Calculated properties

Formula, Symmetry, Case, Theory, Remark, Ionization potential (IP) [eV], expt.
Sc2Mo3O12(201) surface, P-421m, -, r²SCAN, -, 8.01, -
BaHgTe2(102) surface, P21/c, -, r2SCAN+rVV10, -, 5.02, -
Sm2O2(CO3), Pbcn, (100) surface, r²SCAN, 4f levels left out, 7.32, -
CaHf2SnS6, C2/m, (001) surface, r2SCAN+rVV10, -, 5.48, -
TiO2-OI(010) surface, -, -, r²SCAN, -, 8.77, "TiO2 (anatase, I41/amd): ionisation energy = 7.3 eV (valence band maximum relative to vacuum)"
CaCdHf2O6(0001) surface, R-3, -, r²SCAN, -, 6.08, -
BaCN2, R-3m, (01-12) surface, r²SCAN, -, 3.99, -
HfSi2N4, P-3m1, (0001) surface, r²SCAN, -, 6.51, -